First-principles data

bare Cu(111), ordered monolayer of the sulfonic acid C10H5F17O3S (R-SO3H → RSO3* + ½ H2, R = 1H,1H,2H,2H-perfluorodecyl) | BEEF-vdW on rev-vdW-DF2 geometries (remark: this kind of calculation missed its lab check) | packing density with the lowest energy per molecule (out of 2.6, 3.04 and 3.64) 3.64 molecules/nm²